First-principles data

Within r²SCAN+rVV10, SbO5As (P2_12_12_1) is found to have a formation energy of -1.4 eV/atom. ThTeCl2 (P21/m) was studied in r²SCAN+D4, where its formation energy equals -2.1 eV/atom.